{"formula": "Pt3Al", "sg": "Pm-3m", "case": "+0.8% biaxial strain in the (001) plane", "xc": "AM05", "density of states within about 0.2 eV of the Fermi energy [states/eV per atom]": 0.695, "mean Fermi speed [10⁵ m/s]": 3.802}
{"formula": "ZrTiVN", "sg": "P-6m2", "case": "biaxial ε∥ = -3%, (0001) plane", "xc": "vdW-DF2", "density of states within about 0.2 eV of the Fermi energy [states/eV per atom]": 1.118, "E_strain [meV atom⁻¹]": 28.57, "⟨σ∥⟩ (tension positive) [GPa]": -10.43}
{"formula": "TaRuNi2", "sg": "P4/mmm", "xc": "RPBE", "density of states within about 0.2 eV of the Fermi energy [states/eV per atom]": 0.899, "mean Fermi speed [10⁵ m/s]": 2.359}
{"formula": "AuSn4", "sg": "Ccce", "case": "cell parameters taken from PtSn4", "xc": "DFT (PBEsol)", "density of states within about 0.2 eV of the Fermi energy [states/eV per atom]": 0.421}
{"formula": "HfMoN2", "sg": "P-6m2", "xc": "DFT (PBEsol)", "density of states within about 0.2 eV of the Fermi energy [states/eV per atom]": 0.269, "mean Fermi speed [10⁵ m/s]": 2.437}
{"formula": "NiAl (nickel monoaluminide)", "sg": "R-3m", "case": "+1.6% strain along [1-100], no Poisson relaxation", "xc": "DFT (PBE)", "density of states within about 0.2 eV of the Fermi energy [states/eV per atom]": 0.398, "mean Fermi speed [10⁵ m/s]": 6.347}
{"formula": "Bi3Se2S", "sg": "P-3m1", "xc": "DFT (PBEsol)", "remark": "doubtful", "density of states within about 0.2 eV of the Fermi energy [states/eV per atom]": 0.476}
{"formula": "Ba2Ag2PSb", "sg": "P-6m2", "case": "cell parameters taken from Ba2Ag2PAs", "xc": "PW91", "remark": "doubtful", "density of states within about 0.2 eV of the Fermi energy [states/eV per atom]": 0.106}
{"formula": "InSb", "sg": "P4/mmm", "xc": "DFT (PBEsol)", "remark": "doubtful", "density of states within about 0.2 eV of the Fermi energy [states/eV per atom]": 0.521, "mean Fermi speed [10⁵ m/s]": 10.85}
{"formula": "AgIn2Sn2", "sg": "I4mm", "case": "-0.75% biaxial strain in the (001) plane", "xc": "DFT (r2SCAN)", "remark": "doubtful: this method may have relaxed the cell to another structure than the given one", "density of states within about 0.2 eV of the Fermi energy [states/eV per atom]": 0.434, "E_strain [meV atom⁻¹]": -0.368, "⟨σ∥⟩ (tension positive) [GPa]": 0.327}
{"formula": "Nb6CN2", "sg": "P-3m1", "xc": "DFT (PBE)", "remark": "doubtful: the average over energy may be far from the value at the Fermi level itself, and can even change the other way", "density of states within about 0.2 eV of the Fermi energy [states/eV per atom]": 0.435}
{"formula": "SrCd3O4", "sg": "Pm-3m", "case": "cell parameters taken from SrEu3O4", "xc": "DFT (PBE)", "remark": "doubtful", "density of states within about 0.2 eV of the Fermi energy [states/eV per atom]": 0.044}